{"compound": "MgGeO3", "space_group": "R3", "system": "R3 configuration, 88% heteroatomic pairs", "method": "DFT (PBEsol)", "energy measured from that of the R-3 ordering with an unlike-pair fraction of 25% [meV per atom]": 72.91}